First-principles data

[PBE] Sr₂HfZrO₆ (I4/m), H atom occupying an O lattice site (2-fold site), on 1 of 18 sublattice sites: substitutional energy = 6.0 eV
[LDA] Ga₃As₂Bi (P1), Ge atom occupying a Ga lattice site (site 5 of 6), on 1 of 12 sublattice sites (remark: doubtful: it includes the strain energy of another functional's geometry): substitutional energy = 0.7 eV
[revPBE] ZnSiAs₂ (R3m), Sb atom occupying a Zn lattice site, on 1 of 7 sublattice sites (remark: doubtful: it includes the strain energy of another functional's geometry): substitutional energy = 1.7 eV
[LDA] Al4P3As (Amm2), C substituting for As, under -1.2% of biaxial strain in the (001) plane, 1 in 4: substitutional energy = 2.0 eV
[PBE] Ge₃Si₂C (Cm), Bi atom occupying a Ge lattice site (next to 1 C), on 1 of 18 sublattice sites (remark: doubtful: it includes the strain energy of another functional's geometry): substitutional energy = 1.8 eV
[PET-OMAD-S+D3(BJ) (machine-learned potential)] In₂Ga₂Se₃Te (P1), Br atom occupying a Se lattice site (site 1 of 3), biaxially strained by +1% in the ordered crystal's own (100) plane, 1 out of 12: substitutional energy = 0.0 eV
[PBE] NaLiHg (P-6m2), In atom occupying a Li lattice site, on 1 of 12 sublattice sites (remark: doubtful): substitutional energy = -0.1 eV
[PBE] Ge3Si (P3m1), P substituting for Ge (site 5 of 9), 1 in 27 (remark: doubtful: it includes the strain energy of another functional's geometry): substitutional energy = 0.3 eV